{"formula": "calcium iridium germanide Ca2Ir2Ge", "sg": "C2/c, monoclinic", "case": "193Ir Mössbauer spectrum", "xc": "r²SCAN", "quadrupole splitting (Ir) [mm/s]": -4.16, "field gradient Vzz (Ir) [×10²¹ V/m²]": -25.6, "field gradient's asymmetry (Ir)": 0.58}
{"formula": "lead magnesium manganese bromide PbMgMnBr6", "sg": "P-31c, trigonal", "xc": "r2SCAN + spin-orbit coupling", "orbital moments (spins along c, Mn) [μB]": 0.014, "orbital moments (spins along [1 −1 0], Mn) [μB]": 0.013}